Computed values

## hexagonal AgAl$_5$ (P6$_3$/mmc)
r2SCAN, for the best-conducting or the mean polarisation results
first plasmon energy E$_p$ (best-conducting or mean polarisation): 15.24 eV

## tetragonal Pt$_2$AlSi$_3$ (P-4m2)
r2SCAN, for the best-conducting or the mean polarisation results
remark: above a zero of ε1 at 2.10 eV that is too damped to count
first plasmon energy E$_p$ (best-conducting or mean polarisation): 19.89 eV

## CsCl-type VTc
r2SCAN, for the best-conducting or the mean polarisation results
remark: above a zero of ε1 at 0.55 eV that is too damped to count
first plasmon energy E$_p$ (best-conducting or mean polarisation): 11.05 eV

## tetragonal KSr$_3$Ta$_4$O$_{12}$ (P4/mmm)
r2SCAN, for the best-conducting or the mean polarisation results
first plasmon energy E$_p$ (best-conducting or mean polarisation): 2.21 eV

## trigonal Li$_{63}$Al$_8$N$_8$ (P3m1)
r2SCAN, for the best-conducting or the mean polarisation results
first plasmon energy E$_p$ (best-conducting or mean polarisation): 5.53 eV

## cubic MgZrNi$_4$ (F-43m)
r2SCAN, for the best-conducting or the mean polarisation results
remark: above a zero of ε1 at 0.28 eV that is too damped to count
first plasmon energy E$_p$ (best-conducting or mean polarisation): 8.56 eV

## Sr2Pd2Al (Immm)
r2SCAN, for the best-conducting or the mean polarisation results
first plasmon energy E$_p$ (best-conducting or mean polarisation): 7.37 eV

## trigonal IrTe$_2$ (P-3m1), wavelength: 633, thickness: 10
r2SCAN+D4, for the best-conducting or the mean polarisation results
remark: above a zero of ε1 at 1.95 eV that is too damped to count
first plasmon energy E$_p$ (best-conducting or mean polarisation): 8.71 eV

## tetragonal NiCu$_3$Ga$_4$Al$_4$ (I-42m)
r2SCAN, for the best-conducting or the mean polarisation results
remark: above a zero of ε1 at 2.15 eV that is too damped to count
first plasmon energy E$_p$ (best-conducting or mean polarisation): 15.92 eV

## rhombohedral LaPrTe$_2$ (R-3m)
r2SCAN+rVV10, for the best-conducting or the mean polarisation results
remark: above a zero of ε1 at 2.19 eV that is too damped to count
first plasmon energy E$_p$ (best-conducting or mean polarisation): 10.25 eV

## orthorhombic Nd$_{14}$Cu$_2$P$_6$S$_7$ (Pmmm)
r2SCAN, for the best-conducting or the mean polarisation results
remark: above a zero of ε1 at 1.96 eV that is too damped to count
first plasmon energy E$_p$ (best-conducting or mean polarisation): 15.77 eV

## orthorhombic Na$_2$Cu$_3$Se$_3$ (Cmcm)
r2SCAN+rVV10, for the best-conducting or the mean polarisation results
first plasmon energy E$_p$ (best-conducting or mean polarisation): 1.81 eV

## Sr3Ag8TiNb3O13 (P4/n)
r2SCAN+rVV10, for the best-conducting or the mean polarisation results
first plasmon energy E$_p$ (best-conducting or mean polarisation): 2.14 eV

## cubic Mg$_3$Zr$_{12}$N$_{16}$ (Im-3m)
r2SCAN, for the best-conducting or the mean polarisation results
first plasmon energy E$_p$ (best-conducting or mean polarisation): 1.92 eV

## tetragonal Cs$_2$LiCu$_5$Se$_6$ (P-4m2)
r2SCAN, for the best-conducting or the mean polarisation results
first plasmon energy E$_p$ (best-conducting or mean polarisation): 1.66 eV

## orthorhombic C$_8$H$_8$Br (C222)
r2SCAN, for the best-conducting or the mean polarisation results
first plasmon energy E$_p$ (best-conducting or mean polarisation): 4.12 eV